Simulation summary

When a-Si3N4 with mixed NH2/NH termination (restructured, HCl uptake of 0.9 molecules nm⁻²) (1.16 nm² cell) is calculated with r²SCAN+rVV10 (remark: a rebuilt layer, which a real surface needn't reach; from a provisional projection; one patch of a glass that a learned potential made), the average N-Si back-bond ICOHP before surface modification (bonds that stay intact, surface N that receives 1 added H) is -8.10 eV and the post-modification mean ICOHP of surviving back bonds to Si at surface N bonded to 1 added H is -7.95 eV.